Calculated properties

Q: What does RPBE give for Cr-doped Σ5 (001) twist grain boundary in bcc Mo (one solute atom per 0.99 nm²) (remark: only its sign in r2SCAN was checked against measurements)?
A: The Rice-Wang change in the work of separation per solute atom (negative if embrittling) (solute at its most stable site on either fracture surface) is 0.54 eV.